DFT results

When the point defect Mg_{Si} in zinc-blende CSi (net magnetization 2 μB (q = 0), 1 μB (q = -1)) is calculated with DFT (r2SCAN) (remark: other motions may carry the capture; the carrier moves to other atoms on the way, and a lower barrier may exist; such barriers missed their lab check, and real ones can be far lower), the activation barrier for capture of an electron at charge 0, Marcus model is 1.18 eV.
When the point defect Ni_{Al} in AlN (defect charge -2, spin moment 1 μB, n_def = 1×10²⁰ cm⁻³, scattering by free carriers excluded, direction-averaged) is calculated with r2SCAN + T-matrix and Boltzmann transport (remark: this method missed its lab check on dopants that give free carriers; the defect's scattering is probably a little low; leaves out scattering by the defect's spin or reorientation), the lattice thermal conductivity reduction at 300 K is 62 % and the defect-induced thermal resistivity at 300 K is 4.8 m K/kW.
We ran DFT (r2SCAN) on S_{O}–Zr_{Si} in α-quartz O2Si (P3221) (μ_tot(q = +3) = 1 μB, μ_tot(q = +2) = 0 μB, q = +2 in a metastable atomic configuration) (remark: it has rearranged away from the named sites; an unsure charge correction; this method missed its lab check) and found that its (+3/+2) level relative to the valence band maximum is 0.26 eV and its (+3/+2) level's depth below the conduction band minimum is 6.35 eV.
When an O atom (bonded to 1 In and 2 Ga; 2.83 Å from the defect) at interstitial H (charge -1; as H on metal; nearest metals Ga at 1.6 Å, Zn at 1.8 Å, Ga at 3.1 Å, In at 3.2 Å and Ga at 3.3 Å) in amorphous In-Ga-Zn oxide (In:Ga:Zn = 1:3:2) is calculated with HSE06 on r2SCAN geometries (remark: such values missed their lab check; a learned potential made the glass; usually not the lowest form at this charge), the nuclear quadrupole coupling constant C_Q of ¹⁷O is 5.32 MHz.
We ran r2SCAN+rVV10 on a shorted capacitor of polar (Pca21) Hf0.5Zr0.5O2 (001) between W(110) electrodes (8 cation planes thick, ordered alloy, bcc W strained to fit the film, abrupt single-domain model, polarization counted from cubic fluorite, with Ta in place of the metal of the electrode's first plane at its top interface, polarized away from the top interface, planes counted from the interface that the polarization points away from) (remark: not checked against measurements) and found that its plane-resolved DOS at E = EF in cation plane no. 1 is 0.12 per eV per cation, its plane-resolved DOS at E = EF in cation plane no. 2 is 0.0071 per eV per cation, its plane-resolved DOS at E = EF in cation plane no. 3 is 0.00041 per eV per cation, its plane-resolved DOS at E = EF in cation plane no. 4 is 3.4e-05 per eV per cation, its plane-resolved DOS at E = EF in cation plane no. 5 is 4.9e-05 per eV per cation and its plane-resolved DOS at E = EF in cation plane no. 6 is 0.00056 per eV per cation.
We ran r2SCAN+rVV10 on Mg-substituted polar orthorhombic Hf0.5Zr0.5O2 with Mg on 3.12% of cation sites and 1.56% of the O sites vacant to compensate it ((001) film, +3% biaxial strain, Zr16Hf15MgO63 SQS cell, homogeneous polarization switching via Pbcm with O crossing the cation planes) (remark: not checked against measurements) and found that its transition-state energy for polarization switching, relative to the initial polar state is 156.0 meV per formula unit, its reaction energy of polarization switching, E_final − E_initial, without dopant rearrangement is 0.8 meV per formula unit and its spontaneous polarization Ps (half the switched charge along c) is 72.1 μC/cm².
We ran HISS on V_O+S near the interface of Al2O3 and As-terminated In0.5Ga0.5As(001) (a-Al2O3 region, 1.0 Å from interface 1 (top face of As-terminated In0.5Ga0.5As(001) facing Al2O3)) (remark: one site in one model; shallow levels aren't counted) and found that its stable charge state for EF from EV to EC in In0.5Ga0.5As is 0.00 e.
We ran r2SCAN+rVV10//rev-vdW-DF2 on CH3OH on Al/Cu-terminated θ-CuAl2(101) (remark: the same calculation in rev-vdW-DF2 missed its lab check) and found that its E_ads (negative if bound) is -0.84 eV and its formation energy E_f with respect to gaseous CH4, H2O and H2 is 0.44 eV.